First-principles data

[DFT-HSE06] rhombohedral Ga2Al5P7 (gallium aluminum phosphide) (space group R3m), uniaxial [11-20] strain of -1%: calculated smallest direct gap = 3.029 eV, energy relative to the unstrained cell = 1.001 meV/atom, uniaxial stress, positive in tension = -1.297 GPa
[rVV10] orthorhombic C3H20N4Te10 (space group Fmm2): mean electron effective mass = 0.91 m_e